Computed values

At the LDA level, a 2D sheet of CaZnAsCl in R-3m, rhombohedral (2 layers) shows an electron effective mass m* of 0.10 m₀.

At the r²SCAN level, Ga(In) (next to 2 P and 2 S) in CuIn3P2S2 in P-4m2, tetragonal (1 in 12) shows a theoretical largest gap near E_F of 0.350 eV and a theoretical E_LUMO − E_HOMO of 0.350 eV.

According to GGA-PBEsol, Pb(Ga) in TaZn2Ga4 in I4/mmm, tetragonal (1 in 16) has a density of states within about 0.4 eV of the Fermi energy of 0.387 states/eV per atom.

According to r²SCAN, MnFe2PtNi2 in P4mm, tetragonal (remark: not the ground state) has a density of states within about 0.4 eV of the Fermi energy of 0.684 states/eV per atom, a near-E_F spin polarization of -56.56 % and a highest spin magnetic moment among all atomic sites of 3.877 μ_B.

At the GGA-PBEsol level, Se(S) (site 2 of 3) in a sheet of W2S3Te (4.17% Se) (remark: doubtful) shows a valence band maximum below the vacuum level of 5.87 eV.

According to r²SCAN, the (010) face of PdNiTe in Pnma, orthorhombic (3.7 Å film) has a mean nearest-neighbour (NN) spacing of 2.395 Å, a film thickness (nucleus to nucleus) of 2.945 Å and a minimum interatomic distance of 2.302 Å.

According to GAM, a sheet of AgNCO in P21/m (3 layers) has an electron affinity (EA) of 4.47 eV.

In the lab, bulk YNbO4 (C2/c) shows an optical gap of 4.3 eV (luminescence excitation spectrum). According to GGA-PBEsol, the (010) face of yttrium niobate (YNbO4) in P2/c, monoclinic (16.2 Å film) has a theoretical band gap of 3.07 eV.

At the vdW-DF3-opt1 level, the (11-20) face of HfV3C4 in R-3m, rhombohedral (6.0 Å film) (remark: doubtful: it includes the strain energy of another functional's geometry) shows a surface energy σ of 3.33 J/m².

At the r²SCAN+rVV10 level, a 2D sheet of HfMoSn3Se10 in Cm, monoclinic (2 layers) shows a vacuum work function of 5.69 eV.

At the HSE level, Va(Al)× in Zr2V3Al in R-3m, rhombohedral (24-atom cell, from the pure elements) (remark: doubtful: it includes the strain energy of another functional's geometry) shows a defect formation energy of 3.86 eV.

At the r²SCAN level, the (010) face of Y6AsSb5 in C2/m, monoclinic (6.4 Å film) shows a surface energy σ of 1.17 J/m².